Simulation summary

PBEsol on rescaled r2SCAN geometries run on ruthenium metal in P63/mmc, no. 194, W_Ru + C_i defect complex, 96-site supercell (remark: not checked against measurements; may not be converged with the k-mesh; only an order of magnitude, with no vibrational entropy) finished: base-10 logarithm of the mass-action constant for pair formation at 100 °C (dilute solution, concentrations per host atom) = 2.6, base-10 logarithm of the mass-action constant for pair formation at 400 °C (dilute solution, concentrations per host atom) = 1.9